Calculated properties

The reaction O-Si(SiCl3)Cl2* + H2O → O-Si(SiCl3)Cl(OH)* + HCl (co-reactant's ligand exchange; following O-H* + Si2Cl6 → O-Si(SiCl3)Cl2* + HCl; the grafted Si is bonded to one O of the surface; SiCl3 = trichlorosilyl) on amorphous SiO2 surface bearing 4.1 OH groups per nm² (slab model with a 1.45 nm² lateral cell) was studied in r2SCAN+rVV10 (remark: one patch of a glass that a learned potential made), where its length of the newly formed Si-O bond in the product equals 1.61 Å.

Within r2SCAN+rVV10, the etch step (*N)2SiF2 + H2O(g) → (*N)SiF2(OH) + *NH (H2O breaking the Si-N back bond; once the site has reacted with 1 HF) on non-crystalline Si3N4 with surface concentrations [NH2] = 4.3 nm⁻² and [NH] = 4.3 nm⁻² (attack on the 1.72 Å bond of the Si with pre-reaction bonds to F (1.59, 1.60 Å) and N (1.72, 1.73 Å), in a cell of 1.16 nm²) (remark: its edge-sharing tetrahedra may be unusually reactive; one patch of a glass that a learned potential made; one site of one small amorphous model; the surface is metastable, as it has a lower form) is found to have a new Si-O bond length in the product of 1.62 Å and a new N-H bond length in the product of 1.02 Å.

Within r2SCAN+rVV10, the etch step (*Ge)(*GeH)(*Si)Si(OH) + H2O(g) → (*GeH)(*Si)Si(OH)2 + *GeH (H2O breaking the Si-Ge back bond) on Si0.5Ge0.5(100)-(2×1), with one H on each dimer atom (at the Si that starts bonded to O at 1.66, Si at 2.36, Ge at 2.40 and Ge at 2.47 Å, whose 2.40 Å bond breaks, 1.22 nm² cell) (remark: one random arrangement of the alloy) is found to have a new Si-O bond length in the product of 1.65 Å and a new Ge-H bond length in the product of 1.54 Å.

Within r2SCAN+rVV10, the reaction O-H* + SiMe3(NMe2) → O-SiMe3* + HNMe2 (first ligand exchange) on hydroxylated α-Al2O3(0001) with 15.3 bridging OH/nm² (slab model with a 1.37 nm² lateral cell) is found to have a length of the newly formed Si-O bond in the product of 1.66 Å.

The reaction O-H* + SiH4 → O-SiH3* + H2 on a-HfO2 with an OH site density of 6.7 sites/nm² (1.19 nm² of surface per supercell) was studied in r2SCAN+rVV10 (remark: one patch of a glass that a learned potential made), where its Si–O bond length of the newly formed bond in the product equals 1.67 Å.